DFT results

According to r2SCAN meta-GGA, the (10-10) surface of rhombohedral HfS2Sn (R-3m) (10.0 Å slab) has an average nearest-neighbor distance ⟨dNN⟩ of 2.501 angstrom, a height difference between the highest and lowest nuclei in the film of 11.37 angstrom and a shortest interatomic distance d_min of 2.353 angstrom.

According to DFT-LDA, a sheet of WMo4S4Se6 (Cm) (2 layers) (remark: doubtful) has an E_vac − E_CBM of 4.6 eV.

At the optPBE-vdW level, a Cd atom occupying an In lattice site (6-fold site) in orthorhombic Ba2In2O5 (Ima2) (sublattice concentration 1/8) (remark: doubtful: it includes the strain energy of another functional's geometry) shows a substitutional energy of 2.3 eV.

According to MACE-MPA-0 (machine-learned potential), Ba5Ag (P4/mmm) has an average volume per atom of 54 Å^3/atom.

At the r2SCAN meta-GGA level, a Fe atom occupying a Cd lattice site in alpha-CdP2 (sublattice concentration 1/8) shows a M_tot per cell of 4 μB and a max. atomic spin moment ms of 3.293 μB.

According to r2SCAN+D3(BJ), a neutral missing Cu atom in tetragonal AlCu2GaPd2Zr2 (P-4m2) (32-atom supercell, referenced to the pure elements) has a defect formation energy of 0.5 eV.

According to HSE06 hybrid DFT, a Mo atom occupying a Fe lattice site (4-fold site) in cubic Fe3O4 (Fd-3m) (sublattice concentration 1/12) has a N(E) within ~0.4 eV of EF of 0.146 states/eV per atom, a spin polarisation near the Fermi level of -100 %, a M_tot per cell of 48 μB and a max. atomic spin moment ms of 3.980 μB.

According to PET-OMAD-S (machine-learned potential), the (001) surface of TaAl (I41/amd) (10.7 Å film) has a surface energy per unit area of 2.0 J/m2.

According to r2SCAN meta-GGA, rhombohedral AuBi4Pd2 (R-3m) has a cell parameter a of 4.592 angstrom, a cell parameter along the c axis of 28.84 angstrom, a mass per unit volume of 11.78 g/cm³, an average nearest-neighbor distance ⟨dNN⟩ of 2.850 angstrom and a shortest interatomic distance d_min of 2.789 angstrom.

According to r2SCAN meta-GGA, a neutral Si vacancy (next to 2 C) in Ge3Si4C3 (Cm) (30-atom cell) (remark: doubtful: a label or description may not fit the structure that was computed) has a N(E) within ~0.4 eV of EF of 0.156 states/eV per atom.

According to r2SCAN+SOC, Mg2Y2AgAu3 (I4mm) has a N(E) within ~0.4 eV of EF of 0.476 states/eV per atom and an alloy formation enthalpy from the P4/mmm parent compounds MgYAu2 and MgYAg2 of -8.978 meV/atom.

At the DD-r2SCANH level, tetragonal Al2In2PSb3 (P-4m2) shows a computed widest gap in the density of states around EF of 1.033 eV and a computed E_LUMO − E_HOMO of 1.033 eV.

According to PET-OMAD-S (machine-learned potential), a neutral missing Hf atom (3-fold site) in monoclinic C5Hf2Ti6 (Cm) (26-atom supercell, referenced to the pure elements) has a defect formation energy of 3.8 eV.

According to HSE06 hybrid DFT, Se substituting for As in InGa3P2As2 (Amm2) (1 in 8) (remark: doubtful: it includes the strain energy of another functional's geometry) has a substitutional energy of 0.7 eV.

At the AM05 level, a Lu atom occupying an Y lattice site in cubic LaOs4Y (F-43m) (sublattice concentration 1/4) shows a N(E) within ~0.4 eV of EF of 1.119 states/eV per atom.

At the optPBE-vdW level, the (100) surface of monoclinic In2SSe (P2/m) (18.5 Å slab) shows a work function φ of 5.4 eV.

At the r2SCAN meta-GGA level, rock salt AmP shows an elastic modulus C44 of 33.51 GPa, a max. atomic spin moment ms of 5.952 μB, a νH of 0.219, a longitudinal sound velocity vl (polycrystalline) of 3.780 km s⁻¹, a vt (polycrystal) of 2.269 km s⁻¹ and a Debye temperature from elastic wave velocities of 258.5 K.

According to DFT (PBEsol), MgLaYAl (F-43m) has a bulk modulus of 51 GPa.

At the HSE06 hybrid DFT level, monoclinic SSe3Sr4 (P2/c) shows a computed energy gap of 3.1 eV.

According to DFT (PBEsol), a neutral missing Bi atom in hexagonal Au3BaBi3 (P63/m) (28-atom simulation cell) has a N(E) within ~0.4 eV of EF of 0.389 states/eV per atom.

At the r2SCAN meta-GGA level, a Bi atom occupying a Si lattice site (site 1 of 3) in rhombohedral Ni2PtSi3 (R3m) (sublattice concentration 1/12) shows a N(E) within ~0.4 eV of EF of 0.383 states/eV per atom.

According to HSE06 hybrid DFT, the (100) surface of tetragonal AlSiSrZn2 (I4mm) (6.4 Å slab) (remark: doubtful: it includes the strain energy of another functional's geometry) has a surface energy per unit area of 1.0 J/m2.

At the r2SCAN+rVV10 level, a Ge atom occupying a C lattice site in trigonal Au3C6KN6Ni (P312) (sublattice concentration 1/12) shows a computed widest gap in the density of states around EF of 2.039 eV and a computed E_LUMO − E_HOMO of 2.039 eV.

According to DFT (PBEsol), triclinic Ag2BaSSe3V (P1) has an average volume per atom of 24 Å^3/atom.

According to DFT (PBEsol), the (010) surface of orthorhombic MoN2Zr (Pnma) (4.5 Å slab) has a N(E) within ~0.2 eV of EF of 0.660 states/eV per atom.

According to r2SCAN+D3(BJ)-ATM, tetragonal Ba2CuO6W (I4/mmm) has a max. atomic spin moment ms of 0.712 μB.

At the DFT (PBEsol) level, LaTaGe (P4/nmm) shows a formation energy of -0.5 eV per atom.

At the DFT-LDA level, an Ag atom occupying a Ru lattice site in hexagonal Mo2Ni3Ru3 (P-6m2) (sublattice concentration 1/9) shows a N(E) within ~0.4 eV of EF of 0.836 states/eV per atom.

At the r2SCAN meta-GGA level, a neutral Zr vacancy in ZrTa3Nb4 (P4/mmm) (32-atom cell) shows a N(E) within ~0.4 eV of EF of 1.209 states/eV per atom.

According to r2SCAN+D4, CdZn2Te3 (Imm2) has an electron band mass of 0.11 m₀.

At the SCAN level, orthorhombic N2O6SbSr4Ta (Amm2) (remark: doubtful: it includes the strain energy of another functional's geometry) shows an alloy formation enthalpy from the Cmcm parent compounds Sr2TaNO3 and Sr2SbNO3 of -30.53 meV/atom.

At the HSE06 hybrid DFT level, a neutral As-on-Fe antisite in FeAsO4 (C2) (24-atom cell, from the pure elements) (remark: doubtful: it includes the strain energy of another functional's geometry) shows a defect formation energy of 2.8 eV.